First-principles data

With LAK with a full core hole on r2SCAN geometries, we obtain for an O atom (neighbours Ga at 1.89 Å (which has 4 O), Ga at 1.92 Å (4 O), Zn at 2.07 Å (4 O), Zn at 2.25 Å (4 O)) in amorphous Ga-Zn mixed oxide with a molar Ga-to-Zn ratio of 1:2 (quenched sample no. 2, free of defects, convolved with a 1 eV broadening function, energies calibrated on the observed peak of ZnO) (remark: such values missed their lab check; a learned potential made the glass) a rising-edge energy at 0.25 Mb in the O K-edge absorption spectrum of 532.78 eV, an E_centroid (O K-edge XAS, 528–548 eV) of 538.55 eV, a 1st peak energy in O K-XANES (of 3 peaks) of 534.7 eV, a position of the 2nd of 3 oxygen K-edge absorption peaks of 538.0 eV and an O K-edge absorption peak energy (3rd of 3 peaks) of 545.7 eV.

With rev-vdW-DF2, we obtain for NiCp(NO) adsorbed on Ni-terminated δ-Ni2Si(100) (axes b < a < c) precovered with 3.8 Cl per nm² (supercell area of 1.05 nm²) (remark: the layer rearranges into a higher form than its reference, and a lower one may exist; an adsorbate's ring lies on the surface, and has nearly left its metal) a total net Bader charge summed over the adsorbate atoms of -0.38 e, a change in work function due to adsorption of -0.79 eV and a highest harmonic vibrational frequency of the adsorbate of 3118 1/cm.

Calculations on an O atom (bonded to 3 In and 1 Ga; 3.38 Å from the defect) at an O vacancy holding one H (charge -1; as H on metal; the missing O was bonded to 1 In, 1 Ga and 2 Zn; nearest metals Zn at 1.6 Å, Ga at 1.7 Å, Zn at 2.0 Å, In at 2.6 Å and Zn at 3.2 Å) in amorphous In-Ga-Zn oxide (In:Ga:Zn = 4:2:3) with LAK on r2SCAN geometries (remark: such values missed their lab check; a learned potential made the glass; it may ionize in a larger cell; metals trap two of the electrons, and in HSE06 such forms are almost never as stable as charge +1) yield an electric quadrupole coupling constant C_Q of the O-17 nucleus of 1.73 MHz.

Calculations on an O atom (bonded to 3 Si at 1.75 to 1.85 Å; 0.1 Å from the defect's centre; 0.3 Å into the amorphous Si4O5N2 from the interface) at an N vacancy (charge +1; 0.4 Å into the amorphous Si4O5N2 from the interface) in a stack of Si4O5N2/Si(001) interface with HSE06 ΔSCF (remark: atoms' shifts narrowly missed their lab check; one small model of the interface; atoms move off their sites) yield an O 1s BE shift (reference: mean peak position inside the amorphous Si4O5N2, defect absent) of 1.34 eV.